r²SCAN+SOC predicts that W6AlSi [Pm-3] has a heat of formation of -0.06 eV/atom. GAM gives NaIn3P2Te2 [P-4m2] a heat of formation of -0.24 eV/atom. r²SCAN+rVV10+SOC predicts that La$_{4}$SeS$_{3}$At$_{4}$ [No. 8] (remark: doubtful: it includes the strain energy of another functional's geometry) has a heat of formation of -2.02 eV/atom. HSE06 predicts that LaPdGe$_{2}$Sn [No. 107] has a heat of formation of -0.72 eV/atom. r2SCAN gives YLiSSe [No. 35] a heat of formation of -2.02 eV/atom. r2SCAN gives Mg$_{4}$IrPtAl$_{2}$ [No. 187] a heat of formation of -0.66 eV/atom. r2SCAN gives Ac3LuO6 [Cm] a heat of formation of -3.59 eV/atom. HSE06 gives Cu$_{2}$Ge$_{3}$O$_{8}$ [No. 12] (remark: not the ground state) a heat of formation of -1.35 eV/atom. SCAN+rVV10 gives Ca2Mg3La [P4/mmm] (remark: doubtful: it includes the strain energy of another functional's geometry) a heat of formation of -0.08 eV/atom. PBEsol predicts that Cd$_{2}$Si$_{2}$P$_{3}$Sb [No. 5] has a heat of formation of -0.10 eV/atom. LAK predicts that La$_{2}$CuZnN [No. 123] (remark: doubtful: it includes the strain energy of another functional's geometry) has a heat of formation of -0.58 eV/atom. LDA predicts that Cu2CdTiS4 [I-42m] (remark: doubtful: it includes the strain energy of another functional's geometry) has a heat of formation of -0.78 eV/atom.